Calculated properties

formula, symmetry, functional, modulus of elasticity in shear [GPa], E-modulus [GPa], Poisson coefficient, calculated density [g/cc], inverse volume compressibility [GPa], universal elastic anisotropy (AU), experiment
Ba2GeSb4S10, P42/mbc, r²SCAN+rVV10, 18.6, 45.1, 0.21, 4.36, 26.1, 0.05, Ba2GeSb4S10 (tetragonal): density 4.395 g/cm³ (calculated from X-ray cell)
FeZnSb2, P-3m1, DFT (r2SCAN), 32.1, 82.9, 0.29, 7.33, 65.7, 0.25, -
triclinic ZnCo2SbO6, #1, r²SCAN+U, 56.1, 152, 0.35, 6.26, 166, 1.2, -
orthorhombic BaCl2, #62, r²SCAN+rVV10, 14.7, 38.9, 0.32, 3.99, 36.2, 0.32, "density 3.856 g/cm³ (297 K), bulk modulus 47.2 GPa"
tetragonal Ti3MnRh2, #123, DFT (r2SCAN), 72.9, 195, 0.34, 7.94, 204, 0.03, -
rhombohedral TiNb(PO4)3, #161, DFT (r2SCAN), 45.3, 118, 0.30, 2.99, 74.0, 2.3, -
NH4F, P-43m, r²SCAN+rVV10, 27.4, 70.8, 0.29, 1.81, 56.8, 0.03, "NH4F (solid, P63mc): density 1 g/cm³ (298 K)"
monoclinic Ba3Ga2Al4, #12, DFT (r2SCAN), 24.8, 61.2, 0.23, 4.19, 38.1, 0.40, -
orthorhombic YNi5Al7, #44, DFT (r2SCAN), 92.4, 227, 0.23, 5.30, 141, 0.19, -
Zr2Ru3Si4, C2/c, DFT (r2SCAN), 110, 281, 0.27, 7.44, 207, 0.05, -
rhombohedral Sc4NiZn2Ga, #166, DFT (r2SCAN), 49.0, 125, 0.27, 5.14, 90.7, 0.73, -
monoclinic GeO2, #15, DFT (r2SCAN), 13.3, 33.8, 0.27, 3.03, 16.1, 19, "GeO2 (amorphous, vitreous): shear modulus 18.1 GPa (298 K), Young's modulus 45 GPa (77 K), Poisson's ratio 0.197 (298 K); GeO2 (argutite, P42/mnm): bulk modulus 258 GPa (isothermal); GeO2 (phase not stated): density 4.228 g/cm³ (given as specific gravity)"
orthorhombic Hf3RhC, #63, DFT (r2SCAN), 66.5, 177, 0.33, 12.9, 174, 0.61, -
monoclinic C10H19Br2N3, #4, r²SCAN+rVV10, 4.1, 11.1, 0.35, 1.66, 12.2, 4.6, -
Y3Pd4As4, Immm, DFT (r2SCAN), 48.1, 127, 0.32, 7.97, 115, 0.70, -
CeRu2Al10, Cmcm, DFT (r2SCAN), 83.6, 203, 0.21, 4.80, 117, 0.11, -
rhombohedral BaSr2Pt9, #166, DFT (r2SCAN), 61.3, 161, 0.32, 14.6, 145, 0.24, -
monoclinic SrF3, #11, DFT (r2SCAN), 21.4, 57.9, 0.36, 4.30, 64.6, 3.3, -
monoclinic Ag2Au6Zn3, #12, DFT (r2SCAN), 21.7, 61.7, 0.42, 14.6, 130, 8.4, -
tetragonal Ta2MoZn, #123, DFT (r2SCAN), 96.8, 250, 0.29, 13.3, 200, 0.07, -
C11H21NO4, P21, r²SCAN+rVV10, 7.4, 18.6, 0.26, 1.35, 12.7, 0.73, -
Sr2PtAu3Al4, P-4m2, DFT (r2SCAN), 27.6, 74.9, 0.35, 8.51, 85.4, 0.73, -
tetragonal ZrCuAs2, #129, DFT (r2SCAN), 51.9, 136, 0.31, 7.46, 121, 0.10, -
tetragonal Zr3TiRh2, #99, DFT (r2SCAN), 55.4, 148, 0.33, 7.99, 146, 0.15, -